Calculated properties

crystal; symmetry; system; method; remark; result
NiFeB2; Amm2, #38; +1% uniaxial strain along [010]; MACE-MPA-0 (machine-learned potential); -; "energy relative to the unstrained structure 0.531 meV per atom; uniaxial stress (tension positive) 2.136 GPa"
β-cristobalite SiO2; Fd-3m, #227; +2.4% uniaxial strain along [111], other dimensions held; Vashishta (force field); -; "energy relative to the unstrained structure 2.503 meV per atom; uniaxial stress (tension positive) 1.881 GPa"
Al2GaN3; Cmc2_1, #36; +1.5% shear strain between [010] and [100]; CHGNet 0.3.0 (machine-learned potential); -; "energy relative to the unstrained structure 0.490 meV per atom; τ 0.975 GPa"
Hg4Se3S; P-43m, #215; -1.2% biaxial strain in the (001) plane; PBE+D3(BJ); -; "energy relative to the unstrained structure 0.809 meV per atom; average in-plane stress (tensile positive) -0.390 GPa"
AlScO3; R3c, #161; +3.6% uniaxial strain along [11-20]; rigid-ion Morse (force field); -; "energy relative to the unstrained structure 12.27 meV per atom; uniaxial stress (tension positive) 10.95 GPa"
Pb9TiO11; P4; -0.75% biaxial strain in the (001) plane; PET-OMat-S+D3(BJ) (machine-learned potential); -; "energy relative to the unstrained structure 0.422 meV per atom; average in-plane stress (tensile positive) -0.614 GPa"
GaIn3N3As; Amm2, #38; +3% shear strain between [001] and [100]; GFN1-xTB (tight binding); -; "energy relative to the unstrained structure 1.038 meV per atom; τ 0.639 GPa"
Zr3NbO8; P-4m2, #115; -3% biaxial strain in the (001) plane, other dimensions held; PET-OMAD-S (machine-learned potential); -; "energy relative to the unstrained structure 39.23 meV per atom; average in-plane stress (tensile positive) -19.90 GPa"
Ge3Si5; Amm2, #38; +1% biaxial strain in the (100) plane; GFN1-xTB (tight binding); -; "energy relative to the unstrained structure 2.157 meV per atom; average in-plane stress (tensile positive) 1.495 GPa"
Hf2Zr3S10; -; sheet, +1.2% biaxial strain in its plane; DFT-PBE; -; "energy relative to the unstrained structure 3.130 meV per atom; mean normal membrane stress (tension positive) 1.045 N/m"
Mn2Ba2Sb2O; P6_3/mmc, #194; -1.5% uniaxial strain along [0001]; PET-OMat-S (machine-learned potential); -; "energy relative to the unstrained structure 0.998 meV per atom; uniaxial stress (tension positive) -0.724 GPa"
Mo2SSe2Te; P3m1, #156; +1.6% biaxial strain in the (0001) plane; PBE+D3(BJ); -; "energy relative to the unstrained structure 6.484 meV per atom; average in-plane stress (tensile positive) 3.280 GPa"
In4AlGaAs4Sb2; P3m1; -0.8% uniaxial strain along [1-100]; DFT-PBEsol; -; "energy relative to the unstrained structure 0.283 meV per atom; uniaxial stress (tension positive) -0.483 GPa"
FeCo3; C2/m, #12; +1.2% biaxial strain in the (001) plane; SevenNet-0 (machine-learned potential); -; "energy relative to the unstrained structure 1.475 meV per atom; average in-plane stress (tensile positive) 1.720 GPa"
In4PSb3; P3m1, #156; +1.6% biaxial strain in the (0001) plane, other dimensions held; PET-OMAD-S (machine-learned potential); -; "energy relative to the unstrained structure 5.193 meV per atom; average in-plane stress (tensile positive) 1.553 GPa"
MoWTaTi; Cmm2, #35; -0.8% biaxial strain in the (010) plane; PET-OMAD-S (machine-learned potential); -; "energy relative to the unstrained structure 1.571 meV per atom; average in-plane stress (tensile positive) -2.006 GPa"
PbBaO3; Imma, #74; -1.5% uniaxial strain along [100], other dimensions held; DFT-PBE; -; "energy relative to the unstrained structure 2.190 meV per atom; uniaxial stress (tension positive) -2.703 GPa"
Cd3ZnSSe3; Pm; +0.8% biaxial strain in the (001) plane; PET-OMat-S (machine-learned potential); -; "energy relative to the unstrained structure 0.816 meV per atom; average in-plane stress (tensile positive) 0.597 GPa"
SiGe; P-3m1, #164; +1.6% biaxial strain in the (11-20) plane; BLYP; -; "energy relative to the unstrained structure 5.022 meV per atom; average in-plane stress (tensile positive) 2.174 GPa"
wurtzite AlN; -; +1.5% shear strain between [0001] and [1-100]; MEAM (force field); -; "energy relative to the unstrained structure 0.506 meV per atom; τ 1.036 GPa"
CoFePt2Ni4; Pmmm; -1.6% biaxial strain in the (001) plane; MACE-MPA-0 (machine-learned potential); -; "energy relative to the unstrained structure 6.016 meV per atom; average in-plane stress (tensile positive) -5.037 GPa"
Cd4Se3Te; P3m1, #156; +1.2% biaxial strain in the (0001) plane; DFT (LDA); -; "energy relative to the unstrained structure 2.189 meV per atom; average in-plane stress (tensile positive) 0.995 GPa"
InGaAl2O6; Cm; +3% biaxial strain in the (100) plane; DFT-PBE; -; "energy relative to the unstrained structure 14.84 meV per atom; average in-plane stress (tensile positive) 7.064 GPa"
CdLi3; Fm-3m, #225; +0.75% uniaxial strain along [111]; DFT (LDA); -; "energy relative to the unstrained structure 0.175 meV per atom; uniaxial stress (tension positive) 0.443 GPa"
cinnabar-type HgTe; -; +1% biaxial strain in the (0001) plane, other dimensions held; SevenNet-0 (machine-learned potential); -; "energy relative to the unstrained structure 0.843 meV per atom; average in-plane stress (tensile positive) 0.383 GPa"
wurtzite CuCl; P6_3mc, #186; -0.8% uniaxial strain along [1-100]; r2SCANh; doubtful: it includes the strain energy of another functional's geometry; energy relative to the unstrained structure -0.157 meV per atom
tetragonal SnK2Cl6; -; +2.4% biaxial strain in the (001) plane; DFT-PBE; -; "energy relative to the unstrained structure 1.225 meV per atom; average in-plane stress (tensile positive) 0.254 GPa"
Ga4TeSe3; P2/m, #10; +4.5% biaxial strain in the (001) plane, other dimensions held; PBE+D3(BJ); -; "energy relative to the unstrained structure 30.38 meV per atom; average in-plane stress (tensile positive) 3.845 GPa"
MoW2Ta2; I4mm, #107; +2% biaxial strain in the (001) plane; PET-OMat-S (machine-learned potential); -; "energy relative to the unstrained structure 15.74 meV per atom; average in-plane stress (tensile positive) 7.397 GPa"
Sn2Ge3SSe4; Cm, #8; -1% biaxial strain in the (001) plane; DFT-r2SCAN; -; "energy relative to the unstrained structure 1.744 meV per atom; average in-plane stress (tensile positive) -1.081 GPa"
SnPbI6; R3, #146; -2.4% uniaxial strain along [11-20]; MACE-MPA-0+D3(BJ) (machine-learned potential); -; "energy relative to the unstrained structure 0.968 meV per atom; uniaxial stress (tension positive) -0.308 GPa"
NbLaSr2O6; Pmm2, #25; +3% biaxial strain in the (001) plane; DFT-PBEsol; -; "energy relative to the unstrained structure 9.074 meV per atom; average in-plane stress (tensile positive) 2.687 GPa"